First-principles data

With r2SCAN on HSE06 geometries, we obtain for titanium at the hafnium position next to the nitrogen interstitial (Ti_Hf–N_i) in baddeleyite-type hafnium oxide (charge 0, spin 1/2, about C1 symmetry, nucleus: N with 1 O at 1.32 Å, 1 Ti at 2.04 Å and 2 Hf at 2.24 to 2.45 Å, part of the defect and with the most spin) (remark: this charge is never the stable one; in a test radical the isotropic part was over 25% off the all-electron value) an a_iso(¹⁴N) of 31.4 MHz and an axial part b of the ¹⁴N hyperfine interaction (A∥ = a_iso + 2b) of 28.7 MHz. Calculations on solid Fe(C11H16O2)(CO)3 (C11H16O2 has SMILES CC(C)(C)C(=O)OC1=CC=CCC1) (molecular crystal, space group P21/c, 4 formula units per primitive cell) with rev-vdW-DF2 yield a d_avg(Fe–C) of 1.950 Å, a shortest O···H contact between neighbouring molecules of 2.38 Å, a smallest intermolecular H–H separation of 2.12 Å, a shortest C···H contact between neighbouring molecules of 2.83 Å and a shortest Fe···C contact between neighbouring molecules of 4.31 Å. Calculations on 4H-SiC (P63mc) with Be on 1.56% of the C sites (7.6×10²⁰ cm⁻³) (periodic array of neutral dopants, site beside 4 Si (quasi-cubic), at the undoped r2SCAN lattice, site symmetry 3m, no spin-orbit coupling) with HSE06 on r2SCAN geometries (remark: not checked against measurements; another form is close in energy, and other methods may prefer it) yield a magnetic moment per dopant atom of 2 Bohr magnetons, a magnetic moment of the beryllium atom of 0.40 Bohr magnetons and a magnetic moment on the neighbours of Be of 0.41 Bohr magnetons. Calculations on lithium at the gallium position next to silicon at the gallium position (LiGa–SiGa) in β-gallium oxide (charge +1, spin 1, on the Ga site with 4 O at a mean 1.84 Å and the Ga site with 4 O at a mean 1.84 Å, about C1 symmetry, nucleus: Ga with 6 O at 1.93 to 2.07 Å, 2.03 Å from the atom with the most spin) with r2SCAN on HSE06 geometries yield a ⁶⁹Ga quadrupole coupling constant of 12.5 MHz and a spin-up minus spin-down electron count in the atom's Voronoi cell of -0.008 electrons. Calculations on Rh(CH3)(CO)2* dissociation into Rh(CO)2* and CH3* on Rh(100) with rev-vdW-DF2 (remark: this method puts whole depositions too far uphill) yield a reaction energy with each species adsorbed separately of -0.19 eV. Calculations on the band of the skeletal bend at N bonded to two C and Si (mixed with the rock of CH3 bonded to C; one mode per cell) at the reacting site after the step O-SiMe3* + SiH2(NEt2)2 → O-SiH2(NEt2)* + SiMe3(NEt2) (earlier: SiMe3(NMe2) binds at O-H and loses NMe2 as HNMe2) on (101) surface of α-cristobalite SiO2 with 4.9 Q³ silanols/nm² (1.6 nm² cell) with rev-vdW-DF2 (remark: not checked against measurements; the product may have lower forms; less sure, as it couples to atoms that were held) yield a per-cell infrared absorption intensity for light polarized normal to the surface of 15 km/mol. Calculations on the product complex of the gas-phase ligand exchange WH3(O)Cl + SiH4 → WH4(O) + SiH3Cl (singlet) with ωB97X-V yield a separation of the silicon and chlorine atoms between which the reaction forms a bond of 2.07 Å and a Si-Cl MBO (bond formed on reaction) of 1.14. With LAK on r2SCAN geometries, we obtain for a Ga atom (bonded to 4 O at 1.83 to 1.88 Å) in a-In–Ga–Zn–O with cation ratio In:Ga:Zn = 3:2:1 (defect-free, quenched sample 5) (remark: such values missed their lab check; a learned potential made the glass) a C_Q (e²qQ/h) of ⁷¹Ga of 12.6 MHz. Calculations on Pt on Mg's site in MgAl2O4 spinel in Fd-3m with r2SCAN with HSE06 band edges (remark: spin-orbit coupling matters here, and is left out; less sure for a partly filled d or f shell; the host's gap may be too narrow) yield a (+2/+1) defect level above the top of the valence band of 1.20 eV, a (+2/+1) defect level below the bottom of the conduction band of 5.98 eV, a (+1/0) defect level above the top of the valence band of 3.11 eV, a (+1/0) defect level below the bottom of the conduction band of 4.07 eV, a (0/−1) defect level above the top of the valence band of 4.55 eV and a (0/−1) defect level below the bottom of the conduction band of 2.63 eV. With r2SCAN+rVV10//rev-vdW-DF2, we obtain for HI adsorbed at Ru(0001) with 1.9 nm⁻² of pre-adsorbed chd (1.59 nm² cell, chd: 1,3-cyclohexadiene) (remark: the same calculation in rev-vdW-DF2 missed its lab check on clean surfaces; an adsorbed state may be short-lived; the clean surface's cell may differ in width) a shift in adsorption energy vs. the clean surface (positive if weaker) of 0.07 eV. Calculations on gaseous LaCl3(PMe3) (name: trichloro(trimethylphosphine)lanthanum) with ωB97X-D3(BJ) yield a Hirshfeld charge of the lanthanum atom of 0.72 e, a partial charge per Cl atom (Hirshfeld) of -0.35 e and a Hirshfeld charge of the P(CH3)3 ligand of 0.33 e. With LAK on r2SCAN geometries, we obtain for an In atom (bonded to 7 O; to 6 O without the defect; 3.04 Å from the defect) at an O vacancy (charge +2; the missing O was bonded to 2 In and 1 Ga; nearest metals Ga at 2.0 Å, In at 2.3 Å, In at 2.5 Å, Ga at 2.7 Å and In at 3.0 Å) in amorphous InGaO_x (In/Ga = 2/1) (remark: such values missed their lab check, which had only other elements; a learned potential made the glass) an indium-115 quadrupolar coupling C_Q of -212 MHz.